Relaxed structures from a DFT study of F on C's site at the threading edge (a-type) dislocation in SiC (P63mc)

They can include metastable forms and reference structures, such as a clean host or a free molecule. Learned potentials proposed many of the starting structures, and made any amorphous part.

The defect in the dipole's cell (C239FSi240, charge -1), relaxed in r2SCAN:
480
Lattice="13.9724 -16.1839 0.0157 16.7774 16.1839 -0.0009 0 0 10.0766" pbc="T T T"
Si 3.007 -3.268 0.007
Si 8.897 -3.317 0.015
Si 11.847 -3.196 0.01
Si 9.951 -0.523 0.014
Si 26.505 -0.411 0.014
Si 23.377 -0.311 0.034
Si 9.028 4.895 0.006
Si 21.193 5.203 0.008
Si 21.204 10.26 0.004
Si 16.81 13.045 0
Si 4.807 -0.777 0.056
Si 7.12 -0.807 0.119
Si 19.113 -0.279 0.075
Si 7.689 2.071 0.052
C 14.79 -13.962 1.895
C 13.477 -11.271 1.897
C 16.61 -11.308 1.905
C 10.416 -11.247 1.89
C 8.99 -8.591 1.885
C 12.03 -8.603 1.893
C 15.11 -8.59 1.899
C 18.238 -8.573 1.906
C 21.337 -8.544 1.909
C 7.48 -5.997 1.878
C 10.503 -5.962 1.889
C 13.528 -5.909 1.895
C 16.618 -5.853 1.898
C 19.763 -5.711 1.911
C 22.886 -5.724 1.906
C 5.95 -3.456 1.86
C 8.918 -3.363 1.889
C 3.007 -3.275 1.885
C 11.857 -3.228 1.897
C 14.885 -3.177 1.897
C 18.005 -3.06 1.901
C 24.618 -3.078 1.905
C 21.362 -2.824 1.904
C 7.318 -0.794 1.915
C 4.646 -0.71 1.893
C 1.813 -0.497 1.876
C 10.052 -0.544 1.886
C 12.979 -0.464 1.887
C 15.961 -0.41 1.89
C 26.541 -0.419 1.901
C 29.577 -0.449 1.896
C 23.51 -0.325 1.912
C 18.888 -0.157 1.883
C 3.998 2.116 1.869
C 7.608 2.066 1.917
C 10.843 2.222 1.883
C 13.924 2.292 1.88
C 25.481 2.309 1.889
C 28.486 2.251 1.892
C 16.884 2.39 1.872
C 19.778 2.519 1.857
C 22.565 2.451 1.852
C 5.825 4.785 1.896
C 9.004 4.892 1.905
C 12.132 4.979 1.889
C 15.185 5.031 1.882
C 24.181 5.017 1.882
C 18.189 5.082 1.879
C 21.189 5.128 1.88
C 10.476 7.683 1.893
C 13.577 7.696 1.886
C 16.625 7.705 1.882
C 19.658 7.69 1.88
C 22.723 7.652 1.879
C 21.198 10.222 1.877
C 18.174 10.323 1.882
C 12.057 10.385 1.887
C 15.14 10.37 1.885
C 16.807 13.025 1.886
C 13.759 13.056 1.887
Si 21.123 1.311 2.057
Si 13.179 -14.862 2.527
Si 11.908 -12.16 2.525
Si 14.999 -12.183 2.525
Si 10.494 -9.483 2.524
Si 13.558 -9.491 2.526
Si 16.666 -9.496 2.525
Si 19.796 -9.537 2.526
Si 5.949 -6.802 2.522
Si 8.995 -6.845 2.524
Si 12.024 -6.833 2.526
Si 15.09 -6.79 2.525
Si 18.217 -6.717 2.526
Si 21.322 -6.676 2.528
Si 7.453 -4.267 2.522
Si 4.452 -4.231 2.522
Si 10.418 -4.204 2.529
Si 13.406 -4.122 2.524
Si 16.502 -4.045 2.523
Si 26.135 -4.013 2.532
Si 22.947 -3.877 2.537
Si 19.71 -3.81 2.538
Si 5.986 -1.736 2.535
Si 8.735 -1.608 2.548
Si 3.172 -1.516 2.537
Si 11.571 -1.437 2.522
Si 14.547 -1.387 2.514
Si 28.004 -1.353 2.529
Si 17.632 -1.268 2.505
Si 24.934 -1.31 2.534
Si 5.398 0.955 2.54
Si 9.362 1.189 2.514
Si 2.297 1.259 2.518
Si 12.481 1.314 2.512
Si 15.501 1.369 2.503
Si 23.932 1.44 2.507
Si 26.913 1.35 2.524
Si 18.411 1.493 2.472
Si 7.456 3.849 2.52
Si 4.188 3.908 2.507
Si 10.622 4.016 2.51
Si 13.705 4.081 2.512
Si 16.718 4.145 2.507
Si 25.647 4.077 2.519
Si 19.715 4.242 2.504
Si 22.645 4.192 2.501
Si 8.938 6.713 2.516
Si 12.044 6.779 2.515
Si 15.112 6.803 2.516
Si 18.144 6.831 2.516
Si 24.228 6.768 2.519
Si 21.187 6.852 2.521
Si 19.67 9.423 2.521
Si 10.473 9.505 2.516
Si 13.589 9.48 2.516
Si 16.644 9.465 2.519
Si 15.255 12.142 2.518
Si 18.262 12.076 2.522
Si 17.051 14.803 2.517
Si 21.79 -0.977 2.611
C 13.184 -14.869 4.424
C 11.918 -12.168 4.421
C 15.005 -12.182 4.424
C 19.8 -9.552 4.434
C 10.495 -9.495 4.416
C 13.561 -9.496 4.422
C 16.668 -9.495 4.427
C 8.995 -6.857 4.407
C 5.945 -6.812 4.402
C 12.02 -6.844 4.417
C 15.087 -6.797 4.425
C 18.22 -6.725 4.433
C 21.326 -6.688 4.435
C 7.453 -4.295 4.394
C 4.456 -4.242 4.392
C 10.409 -4.222 4.411
C 13.393 -4.14 4.419
C 16.491 -4.057 4.428
C 26.145 -4.012 4.434
C 22.95 -3.904 4.447
C 19.722 -3.82 4.443
C 5.997 -1.763 4.351
C 3.179 -1.555 4.405
C 8.74 -1.65 4.418
C 11.563 -1.473 4.415
C 14.528 -1.41 4.411
C 28.022 -1.363 4.424
C 17.589 -1.31 4.404
C 24.919 -1.296 4.428
C 5.192 0.962 4.358
C 9.517 1.206 4.405
C 2.262 1.267 4.42
C 12.503 1.302 4.414
C 26.919 1.34 4.417
C 15.507 1.356 4.406
C 23.885 1.433 4.404
C 18.48 1.509 4.389
C 7.446 3.785 4.421
C 4.179 3.915 4.412
C 10.63 4.016 4.413
C 13.701 4.069 4.412
C 16.722 4.131 4.407
C 25.648 4.063 4.416
C 22.66 4.226 4.394
C 19.702 4.267 4.395
C 8.931 6.694 4.419
C 12.046 6.774 4.415
C 15.112 6.792 4.411
C 18.14 6.833 4.402
C 24.231 6.77 4.405
C 21.184 6.85 4.399
C 19.67 9.418 4.4
C 10.475 9.491 4.421
C 13.594 9.475 4.414
C 16.646 9.456 4.407
C 15.268 12.133 4.41
C 18.268 12.059 4.401
C 17.073 14.784 4.41
C 21.731 -1.092 4.452
F 21.178 1.891 4.597
Si 14.793 -13.969 5.049
Si 10.435 -11.251 5.047
Si 13.496 -11.276 5.044
Si 16.625 -11.319 5.038
Si 8.999 -8.581 5.044
Si 12.035 -8.604 5.045
Si 15.115 -8.596 5.043
Si 18.244 -8.597 5.042
Si 21.335 -8.575 5.044
Si 7.478 -5.989 5.043
Si 10.491 -5.956 5.044
Si 13.517 -5.916 5.043
Si 16.611 -5.865 5.044
Si 22.894 -5.753 5.047
Si 19.761 -5.74 5.042
Si 5.973 -3.424 5.04
Si 8.883 -3.351 5.045
Si 3.031 -3.28 5.034
Si 11.823 -3.239 5.042
Si 14.853 -3.186 5.041
Si 17.987 -3.078 5.045
Si 4.724 -0.703 4.999
Si 7.281 -0.668 5.04
Si 12.928 -0.476 5.046
Si 15.921 -0.418 5.041
Si 26.563 -0.43 5.05
Si 23.424 -0.337 5.039
Si 18.893 -0.206 5.03
Si 7.741 1.755 5.042
Si 3.969 2.092 5.019
Si 10.885 2.218 5.03
Si 28.505 2.242 5.048
Si 13.92 2.276 5.038
Si 16.877 2.368 5.046
Si 5.838 4.727 5.024
Si 8.977 4.815 5.024
Si 12.116 4.967 5.032
Si 15.169 5.017 5.037
Si 18.158 5.11 5.04
Si 24.213 5.052 5.043
Si 21.189 5.151 5.044
Si 10.467 7.652 5.031
Si 13.571 7.689 5.035
Si 16.618 7.709 5.037
Si 19.657 7.704 5.04
Si 22.724 7.665 5.042
Si 21.207 10.24 5.039
Si 18.183 10.325 5.037
Si 12.061 10.378 5.035
Si 15.149 10.368 5.036
Si 16.838 13.021 5.035
Si 13.785 13.051 5.034
Si 24.626 -3.077 5.051
Si 21.386 -2.88 5.05
Si 9.997 -0.562 5.052
Si 1.876 -0.504 5.05
Si 29.622 -0.456 5.053
Si 25.501 2.297 5.051
Si 19.653 2.632 5.117
Si 22.728 2.586 5.114
C 14.822 -13.967 6.942
C 13.487 -11.268 6.934
C 16.613 -11.31 6.934
C 10.426 -11.243 6.932
C 9 -8.569 6.924
C 12.031 -8.592 6.931
C 15.11 -8.589 6.936
C 18.238 -8.59 6.942
C 21.338 -8.561 6.945
C 7.482 -5.983 6.917
C 10.489 -5.937 6.926
C 13.519 -5.9 6.934
C 16.616 -5.858 6.941
C 19.755 -5.745 6.945
C 22.879 -5.735 6.95
C 5.944 -3.485 6.901
C 3.024 -3.282 6.906
C 8.861 -3.331 6.916
C 11.817 -3.219 6.928
C 14.866 -3.174 6.932
C 18.006 -3.079 6.943
C 24.591 -3.066 6.949
C 5.085 -0.794 6.89
C 6.745 -0.81 6.919
C 2 -0.513 6.935
C 9.823 -0.548 6.942
C 12.891 -0.473 6.932
C 29.653 -0.455 6.941
C 15.925 -0.423 6.922
C 26.584 -0.424 6.937
C 18.956 -0.321 6.89
C 23.543 -0.336 6.919
C 4.055 2.112 6.93
C 7.646 2.067 6.947
C 10.855 2.228 6.93
C 28.513 2.247 6.935
C 13.923 2.286 6.926
C 25.501 2.301 6.932
C 16.908 2.353 6.922
C 22.626 2.549 6.919
C 19.774 2.571 6.921
C 5.837 4.769 6.928
C 9.015 4.886 6.922
C 12.136 4.984 6.925
C 15.19 5.027 6.924
C 18.18 5.113 6.917
C 24.202 5.062 6.921
C 21.19 5.182 6.905
C 10.477 7.678 6.928
C 13.579 7.702 6.926
C 16.624 7.722 6.92
C 19.653 7.717 6.914
C 22.726 7.683 6.916
C 21.196 10.234 6.913
C 18.179 10.337 6.916
C 12.053 10.393 6.929
C 15.145 10.382 6.923
C 16.833 13.03 6.919
C 13.768 13.062 6.924
C 21.308 -2.865 6.96
Si 4.569 -2.485 7.546
Si 5.858 2.885 7.543
Si 7.398 5.744 7.55
Si 16.498 -13.116 7.568
Si 13.334 -13.046 7.569
Si 18.234 -10.457 7.562
Si 11.984 -10.36 7.566
Si 15.077 -10.392 7.564
Si 8.965 -10.296 7.567
Si 7.491 -7.688 7.564
Si 10.519 -7.686 7.565
Si 13.565 -7.688 7.564
Si 16.665 -7.683 7.563
Si 19.781 -7.626 7.565
Si 5.957 -5.153 7.56
Si 8.957 -5.065 7.565
Si 11.965 -4.997 7.563
Si 15.024 -4.972 7.562
Si 18.135 -4.898 7.563
Si 24.485 -4.871 7.567
Si 21.309 -4.774 7.57
Si 7.322 -2.5 7.553
Si 10.238 -2.318 7.563
Si 13.257 -2.26 7.561
Si 16.332 -2.211 7.562
Si 26.247 -2.199 7.568
Si 19.512 -2.084 7.563
Si 23.067 -2.091 7.573
Si 3.733 0.332 7.557
Si 8.066 0.317 7.603
Si 0.54 0.444 7.557
Si 11.244 0.447 7.567
Si 14.307 0.502 7.564
Si 25.153 0.53 7.568
Si 28.194 0.477 7.57
Si 17.305 0.578 7.559
Si 22.334 0.832 7.566
Si 20.117 0.866 7.573
Si 9.153 3.068 7.554
Si 12.314 3.188 7.559
Si 15.347 3.25 7.561
Si 27.063 3.179 7.569
Si 24.144 3.341 7.575
Si 18.26 3.39 7.572
Si 21.205 3.504 7.572
Si 10.53 5.849 7.551
Si 13.63 5.915 7.556
Si 16.653 5.976 7.56
Si 19.665 6.011 7.564
Si 22.723 5.98 7.566
Si 21.193 8.532 7.56
Si 8.905 8.586 7.553
Si 12.024 8.591 7.553
Si 15.103 8.613 7.556
Si 18.145 8.602 7.558
Si 19.725 11.169 7.557
Si 13.631 11.282 7.554
Si 16.701 11.266 7.555
Si 18.414 13.904 7.554
Si 15.371 13.957 7.553
C 8.948 -10.299 9.449
C 7.491 -7.686 9.444
C 5.958 -5.142 9.436
C 8.98 -5.07 9.45
C 4.514 -2.487 9.427
C 7.398 -2.508 9.43
C 3.541 0.361 9.431
C 17.448 0.603 9.432
C 15.392 3.267 9.442
C 24.105 3.336 9.435
C 18.305 3.389 9.43
C 21.208 3.53 9.423
C 13.651 5.928 9.449
C 16.673 5.976 9.444
C 19.672 6.015 9.44
C 22.722 5.983 9.441
C 21.196 8.531 9.442
C 15.105 8.618 9.448
C 18.143 8.601 9.444
C 19.709 11.165 9.445
C 16.685 11.272 9.449
C 18.363 13.913 9.446
C 15.324 13.966 9.449
C 14.415 -15.728 9.459
C 16.455 -13.1 9.466
C 13.292 -13.036 9.462
C 11.965 -10.355 9.457
C 15.059 -10.383 9.465
C 18.228 -10.447 9.472
C 10.519 -7.688 9.453
C 13.564 -7.68 9.461
C 16.666 -7.673 9.466
C 19.779 -7.607 9.473
C 22.88 -7.583 9.474
C 11.985 -4.987 9.458
C 15.043 -4.958 9.461
C 18.147 -4.881 9.466
C 24.476 -4.86 9.469
C 21.311 -4.761 9.48
C 10.303 -2.305 9.455
C 13.314 -2.243 9.458
C 16.385 -2.19 9.462
C 26.204 -2.187 9.468
C 19.563 -2.058 9.481
C 23.027 -2.082 9.476
C 8.311 0.362 9.456
C 11.363 0.471 9.45
C 14.404 0.525 9.452
C 28.113 0.489 9.462
C 25.032 0.553 9.463
C 20.41 0.878 9.467
C 22.053 0.852 9.458
C 5.842 2.863 9.46
C 9.197 3.099 9.463
C 12.359 3.21 9.453
C 27.022 3.189 9.454
C 7.399 5.76 9.461
C 10.55 5.87 9.457
C 12.028 8.602 9.453
C 13.616 11.291 9.45
Si 14.792 -13.962 10.083
Si 13.473 -11.262 10.084
Si 16.601 -11.309 10.085
Si 10.414 -11.23 10.083
Si 8.996 -8.556 10.083
Si 12.03 -8.583 10.083
Si 15.107 -8.583 10.082
Si 18.236 -8.588 10.083
Si 21.337 -8.558 10.087
Si 7.484 -5.956 10.082
Si 10.499 -5.927 10.084
Si 13.528 -5.886 10.082
Si 16.622 -5.847 10.08
Si 19.753 -5.744 10.088
Si 22.878 -5.734 10.085
Si 5.957 -3.418 10.073
Si 14.893 -3.153 10.082
Si 18.028 -3.061 10.083
Si 24.576 -3.059 10.087
Si 21.307 -2.888 10.085
Si 1.898 -0.495 10.069
Si 12.964 -0.45 10.081
Si 16.016 -0.397 10.083
Si 29.589 -0.442 10.087
Si 4.018 2.102 10.066
Si 10.882 2.239 10.076
Si 13.956 2.301 10.073
Si 25.468 2.314 10.084
Si 28.479 2.256 10.084
Si 16.94 2.363 10.069
Si 22.588 2.545 10.055
Si 19.815 2.573 10.051
Si 5.836 4.76 10.071
Si 12.149 4.992 10.074
Si 15.201 5.039 10.073
Si 18.195 5.123 10.079
Si 24.191 5.068 10.083
Si 10.482 7.684 10.073
Si 13.581 7.71 10.073
Si 16.627 7.729 10.076
Si 19.658 7.734 10.08
Si 22.73 7.699 10.08
Si 18.174 10.346 10.078
Si 12.048 10.401 10.071
Si 15.139 10.391 10.074
Si 13.746 13.073 10.074

The defect in the dipole's cell (C239FSi240, net moment 1 μB), relaxed in r2SCAN:
480
Lattice="13.9724 -16.1839 0.0157 16.7774 16.1839 -0.0009 0 0 10.0766" pbc="T T T"
Si 19.752 -5.719 0.014
Si 3.009 -3.276 0.006
Si 8.898 -3.33 0.011
Si 11.843 -3.198 0.012
Si 14.886 -3.143 0.013
Si 18.023 -3.04 0.019
Si 9.934 -0.52 0.009
Si 12.942 -0.444 0.011
Si 15.993 -0.382 0.026
Si 4.055 2.113 0.011
Si 7.65 2.105 0.025
Si 10.849 2.246 0.006
Si 13.933 2.307 0.006
Si 16.929 2.368 0.006
Si 19.827 2.542 0.009
Si 9.012 4.921 0.003
Si 12.134 4.998 0.002
Si 21.189 5.186 0.01
Si 16.817 13.041 0
Si 4.802 -0.776 0.078
Si 7.104 -0.8 0.112
Si 19.109 -0.262 0.089
C 5.954 -3.48 1.85
C 14.852 -13.965 1.899
C 10.428 -11.255 1.887
C 13.498 -11.275 1.897
C 16.634 -11.306 1.908
C 8.994 -8.604 1.882
C 12.035 -8.608 1.892
C 15.116 -8.586 1.901
C 18.238 -8.549 1.908
C 21.335 -8.521 1.911
C 7.481 -6.016 1.877
C 10.497 -5.966 1.888
C 13.524 -5.906 1.897
C 16.612 -5.838 1.902
C 19.763 -5.69 1.914
C 22.895 -5.72 1.903
C 8.897 -3.362 1.887
C 3.023 -3.272 1.888
C 11.839 -3.225 1.9
C 14.868 -3.165 1.905
C 24.636 -3.072 1.905
C 17.994 -3.044 1.917
C 21.38 -2.823 1.899
C 7.277 -0.753 1.94
C 4.67 -0.688 1.926
C 1.841 -0.495 1.874
C 10.013 -0.54 1.887
C 12.939 -0.455 1.893
C 15.923 -0.395 1.905
C 26.574 -0.414 1.891
C 29.61 -0.445 1.894
C 23.547 -0.309 1.869
C 18.866 -0.153 1.878
C 4.115 2.098 1.897
C 7.512 2.064 1.907
C 10.779 2.22 1.898
C 28.521 2.249 1.89
C 13.883 2.298 1.892
C 25.502 2.306 1.881
C 16.862 2.394 1.884
C 19.779 2.514 1.9
C 22.579 2.457 1.867
C 5.824 4.826 1.895
C 8.981 4.897 1.903
C 12.108 4.978 1.895
C 15.169 5.03 1.888
C 24.188 5.01 1.875
C 18.178 5.078 1.881
C 21.186 5.121 1.876
C 22.724 7.638 1.877
C 10.472 7.685 1.894
C 13.571 7.695 1.889
C 16.623 7.701 1.885
C 19.656 7.68 1.88
C 21.201 10.207 1.875
C 18.181 10.321 1.883
C 12.064 10.387 1.887
C 15.147 10.368 1.886
C 16.825 13.026 1.887
C 13.778 13.059 1.887
Si 13.219 -14.861 2.524
Si 11.923 -12.163 2.522
Si 15.023 -12.181 2.522
Si 10.499 -9.496 2.523
Si 13.566 -9.493 2.525
Si 16.675 -9.484 2.526
Si 19.793 -9.494 2.526
Si 8.997 -6.867 2.523
Si 5.948 -6.828 2.522
Si 12.025 -6.84 2.525
Si 15.092 -6.783 2.527
Si 18.216 -6.689 2.528
Si 21.325 -6.649 2.529
Si 4.448 -4.258 2.516
Si 7.45 -4.299 2.517
Si 10.411 -4.213 2.524
Si 13.399 -4.12 2.528
Si 16.496 -4.028 2.531
Si 26.151 -4.01 2.531
Si 22.966 -3.877 2.534
Si 19.715 -3.782 2.542
Si 5.966 -1.78 2.512
Si 8.711 -1.614 2.524
Si 3.19 -1.51 2.533
Si 11.547 -1.436 2.525
Si 14.518 -1.374 2.525
Si 24.967 -1.3 2.521
Si 28.032 -1.349 2.527
Si 17.607 -1.242 2.523
Si 5.733 0.963 2.469
Si 9.29 1.186 2.508
Si 2.379 1.254 2.504
Si 12.44 1.321 2.518
Si 15.477 1.383 2.52
Si 21.157 1.432 2.451
Si 23.946 1.444 2.505
Si 26.934 1.354 2.521
Si 18.397 1.496 2.497
Si 4.217 3.918 2.501
Si 7.425 3.903 2.502
Si 10.597 4.024 2.514
Si 13.689 4.086 2.519
Si 16.708 4.146 2.519
Si 25.651 4.069 2.516
Si 19.707 4.245 2.522
Si 22.648 4.197 2.51
Si 8.931 6.736 2.517
Si 24.23 6.749 2.518
Si 12.039 6.782 2.519
Si 15.108 6.801 2.52
Si 18.141 6.819 2.521
Si 21.184 6.835 2.522
Si 19.667 9.404 2.521
Si 10.479 9.511 2.516
Si 13.593 9.479 2.518
Si 16.648 9.458 2.52
Si 15.268 12.14 2.518
Si 18.271 12.071 2.521
Si 17.075 14.802 2.515
Si 21.891 -0.991 2.601
C 5.95 -1.869 4.329
C 13.251 -14.865 4.424
C 11.938 -12.171 4.418
C 15.038 -12.185 4.423
C 10.503 -9.509 4.414
C 13.572 -9.501 4.421
C 16.68 -9.488 4.429
C 19.795 -9.51 4.435
C 8.998 -6.881 4.406
C 12.022 -6.854 4.417
C 5.945 -6.834 4.402
C 15.086 -6.792 4.427
C 18.217 -6.699 4.436
C 21.329 -6.669 4.438
C 4.442 -4.286 4.388
C 7.451 -4.33 4.392
C 10.406 -4.242 4.407
C 13.375 -4.138 4.422
C 16.475 -4.042 4.434
C 23.003 -3.952 4.444
C 26.18 -4.018 4.431
C 19.732 -3.791 4.446
C 8.738 -1.694 4.403
C 3.233 -1.532 4.407
C 11.501 -1.464 4.419
C 14.451 -1.399 4.422
C 28.088 -1.359 4.422
C 17.471 -1.281 4.429
C 22.196 -1.347 4.365
C 25.045 -1.301 4.417
C 5.665 1.05 4.415
C 9.264 1.183 4.425
C 2.41 1.259 4.416
C 12.398 1.31 4.424
C 26.939 1.349 4.416
C 15.456 1.374 4.423
C 23.858 1.431 4.401
C 18.433 1.561 4.417
C 4.218 3.927 4.411
C 7.416 3.876 4.417
C 10.584 4.011 4.418
C 13.673 4.071 4.419
C 16.696 4.145 4.415
C 25.653 4.055 4.41
C 22.649 4.21 4.389
C 19.701 4.257 4.397
C 8.926 6.718 4.42
C 24.231 6.745 4.405
C 12.037 6.766 4.419
C 15.104 6.792 4.415
C 18.137 6.814 4.407
C 21.181 6.844 4.4
C 19.664 9.397 4.399
C 10.492 9.484 4.421
C 13.603 9.471 4.415
C 16.654 9.451 4.408
C 15.294 12.13 4.41
C 18.29 12.061 4.401
C 17.127 14.787 4.41
F 20.115 -0.532 4.606
Si 14.876 -13.969 5.046
Si 10.437 -11.267 5.043
Si 13.51 -11.283 5.043
Si 16.639 -11.311 5.04
Si 8.996 -8.612 5.042
Si 12.038 -8.618 5.044
Si 15.117 -8.593 5.044
Si 18.238 -8.561 5.046
Si 21.334 -8.538 5.048
Si 7.479 -6.032 5.043
Si 10.492 -5.984 5.044
Si 13.513 -5.917 5.046
Si 16.604 -5.845 5.049
Si 19.761 -5.71 5.045
Si 5.95 -3.524 5.047
Si 8.888 -3.418 5.05
Si 3.048 -3.286 5.035
Si 11.809 -3.241 5.045
Si 14.831 -3.173 5.047
Si 24.671 -3.077 5.045
Si 4.786 -0.704 5.002
Si 26.636 -0.424 5.046
Si 7.505 2.023 5.041
Si 4.113 2.112 5.022
Si 10.759 2.212 5.042
Si 28.537 2.241 5.044
Si 13.864 2.281 5.047
Si 25.472 2.294 5.042
Si 19.876 2.544 5.041
Si 22.462 2.49 5.033
Si 5.823 4.813 5.031
Si 8.973 4.872 5.03
Si 12.1 4.962 5.037
Si 15.158 5.018 5.043
Si 24.192 5.009 5.039
Si 18.166 5.076 5.045
Si 21.184 5.134 5.036
Si 22.723 7.636 5.041
Si 10.476 7.662 5.035
Si 13.572 7.685 5.038
Si 16.622 7.696 5.04
Si 19.652 7.679 5.04
Si 21.198 10.195 5.04
Si 18.19 10.316 5.037
Si 12.078 10.378 5.036
Si 15.16 10.362 5.037
Si 16.858 13.019 5.036
Si 13.816 13.054 5.033
Si 22.917 -5.767 5.051
Si 17.961 -3.037 5.054
Si 21.46 -2.944 5.064
Si 7.254 -1.015 5.098
Si 9.945 -0.559 5.067
Si 1.919 -0.504 5.057
Si 12.874 -0.473 5.053
Si 29.672 -0.454 5.053
Si 15.844 -0.41 5.052
Si 23.596 -0.337 5.051
Si 18.666 -0.123 5.12
Si 16.869 2.394 5.055
C 14.867 -13.966 6.94
C 10.436 -11.252 6.927
C 13.503 -11.271 6.933
C 16.63 -11.303 6.936
C 9.002 -8.586 6.922
C 12.037 -8.6 6.93
C 15.115 -8.585 6.938
C 18.236 -8.565 6.945
C 21.336 -8.536 6.947
C 7.484 -6.002 6.917
C 10.49 -5.95 6.926
C 13.516 -5.899 6.936
C 16.609 -5.844 6.946
C 19.752 -5.723 6.947
C 5.951 -3.5 6.908
C 3.041 -3.284 6.904
C 8.864 -3.35 6.916
C 11.805 -3.219 6.929
C 14.846 -3.164 6.938
C 17.982 -3.064 6.949
C 24.614 -3.061 6.942
C 5.127 -0.785 6.876
C 6.765 -0.807 6.891
C 2.041 -0.509 6.938
C 9.791 -0.545 6.945
C 12.844 -0.464 6.939
C 29.691 -0.451 6.94
C 15.865 -0.408 6.94
C 26.62 -0.419 6.935
C 23.58 -0.332 6.923
C 4.111 2.117 6.925
C 7.585 2.095 6.938
C 10.795 2.233 6.937
C 28.54 2.246 6.932
C 13.878 2.293 6.937
C 25.509 2.298 6.922
C 16.874 2.36 6.937
C 22.604 2.527 6.896
C 19.772 2.557 6.906
C 5.832 4.805 6.933
C 8.997 4.907 6.926
C 12.114 4.986 6.93
C 15.172 5.027 6.93
C 24.2 5.042 6.916
C 18.173 5.1 6.923
C 21.186 5.164 6.906
C 10.474 7.687 6.931
C 13.574 7.701 6.929
C 16.623 7.715 6.923
C 19.651 7.703 6.915
C 22.726 7.665 6.915
C 21.198 10.218 6.913
C 18.186 10.332 6.917
C 12.063 10.397 6.93
C 15.154 10.379 6.924
C 16.854 13.03 6.919
C 13.791 13.064 6.922
C 22.885 -5.726 6.952
C 21.319 -2.85 6.957
C 18.841 -0.291 6.954
Si 4.577 -2.494 7.547
Si 22.318 0.819 7.541
Si 24.118 3.31 7.549
Si 16.525 -13.106 7.568
Si 13.357 -13.049 7.565
Si 11.988 -10.371 7.563
Si 15.083 -10.387 7.564
Si 18.231 -10.421 7.567
Si 8.96 -10.322 7.562
Si 7.489 -7.715 7.563
Si 10.518 -7.706 7.564
Si 13.564 -7.69 7.565
Si 16.66 -7.664 7.567
Si 19.778 -7.595 7.568
Si 22.88 -7.578 7.572
Si 5.956 -5.184 7.564
Si 8.96 -5.096 7.568
Si 11.962 -5.004 7.564
Si 15.016 -4.962 7.567
Si 18.127 -4.876 7.568
Si 24.497 -4.861 7.566
Si 21.312 -4.754 7.573
Si 7.338 -2.544 7.571
Si 10.238 -2.327 7.567
Si 13.243 -2.253 7.566
Si 16.307 -2.19 7.572
Si 26.27 -2.192 7.565
Si 23.089 -2.08 7.567
Si 19.471 -2.047 7.573
Si 3.758 0.343 7.567
Si 8.081 0.34 7.588
Si 0.568 0.447 7.559
Si 11.219 0.454 7.573
Si 14.27 0.511 7.575
Si 25.178 0.536 7.567
Si 28.223 0.478 7.569
Si 17.251 0.593 7.605
Si 20.085 0.863 7.567
Si 5.842 2.934 7.57
Si 9.127 3.098 7.56
Si 12.282 3.193 7.563
Si 27.069 3.169 7.56
Si 15.327 3.251 7.569
Si 18.266 3.366 7.563
Si 21.195 3.475 7.578
Si 7.391 5.785 7.555
Si 10.525 5.866 7.557
Si 13.622 5.915 7.56
Si 16.652 5.962 7.563
Si 19.664 5.988 7.563
Si 22.716 5.953 7.562
Si 21.191 8.507 7.56
Si 12.028 8.597 7.556
Si 15.106 8.606 7.558
Si 18.147 8.588 7.559
Si 19.73 11.156 7.557
Si 13.643 11.284 7.554
Si 16.709 11.26 7.556
Si 18.427 13.901 7.555
Si 15.39 13.959 7.553
C 8.95 -10.316 9.444
C 7.491 -7.7 9.442
C 5.961 -5.154 9.435
C 4.52 -2.48 9.429
C 7.395 -2.502 9.437
C 3.568 0.372 9.435
C 8.275 0.38 9.444
C 22.045 0.837 9.436
C 20.398 0.868 9.448
C 27.037 3.181 9.448
C 24.094 3.313 9.427
C 18.31 3.37 9.442
C 21.202 3.517 9.435
C 16.667 5.968 9.448
C 19.668 6.004 9.44
C 22.721 5.968 9.437
C 21.196 8.518 9.441
C 18.144 8.595 9.446
C 19.716 11.162 9.446
C 16.693 11.27 9.449
C 18.377 13.913 9.446
C 15.341 13.968 9.448
C 14.443 -15.723 9.458
C 16.496 -13.097 9.472
C 13.322 -13.038 9.46
C 11.975 -10.362 9.455
C 15.072 -10.38 9.466
C 18.23 -10.422 9.474
C 10.52 -7.698 9.452
C 13.565 -7.679 9.462
C 16.663 -7.658 9.469
C 19.777 -7.584 9.476
C 22.881 -7.57 9.476
C 8.976 -5.078 9.451
C 11.978 -4.987 9.46
C 15.034 -4.948 9.465
C 18.141 -4.864 9.472
C 24.485 -4.853 9.467
C 21.314 -4.75 9.48
C 10.29 -2.302 9.456
C 13.297 -2.236 9.463
C 16.368 -2.177 9.473
C 26.222 -2.185 9.465
C 19.557 -2.053 9.487
C 23.041 -2.08 9.467
C 11.328 0.479 9.453
C 14.366 0.533 9.462
C 28.142 0.49 9.458
C 17.405 0.617 9.46
C 25.057 0.552 9.452
C 5.845 2.894 9.468
C 9.158 3.115 9.468
C 12.32 3.211 9.46
C 15.367 3.27 9.453
C 7.392 5.788 9.462
C 10.536 5.879 9.461
C 13.636 5.927 9.455
C 12.027 8.606 9.455
C 15.105 8.614 9.451
C 13.626 11.292 9.45
Si 14.821 -13.96 10.085
Si 13.485 -11.264 10.083
Si 16.615 -11.297 10.087
Si 10.419 -11.241 10.079
Si 8.996 -8.577 10.08
Si 12.034 -8.59 10.082
Si 15.112 -8.576 10.084
Si 18.235 -8.558 10.086
Si 21.335 -8.526 10.088
Si 7.484 -5.979 10.082
Si 10.5 -5.94 10.083
Si 13.528 -5.884 10.084
Si 16.619 -5.83 10.084
Si 22.884 -5.719 10.083
Si 5.951 -3.437 10.065
Si 24.586 -3.049 10.084
Si 21.312 -2.873 10.08
Si 1.91 -0.497 10.068
Si 26.525 -0.406 10.083
Si 29.609 -0.441 10.085
Si 23.386 -0.299 10.081
Si 25.47 2.311 10.074
Si 28.496 2.254 10.08
Si 22.569 2.518 10.067
Si 5.833 4.806 10.072
Si 15.192 5.038 10.079
Si 24.186 5.044 10.074
Si 18.194 5.104 10.081
Si 10.479 7.697 10.074
Si 13.577 7.71 10.076
Si 16.627 7.719 10.079
Si 19.655 7.716 10.08
Si 22.729 7.676 10.079
Si 21.202 10.239 10.079
Si 18.176 10.337 10.078
Si 12.053 10.406 10.071
Si 15.143 10.387 10.075
Si 13.757 13.075 10.073
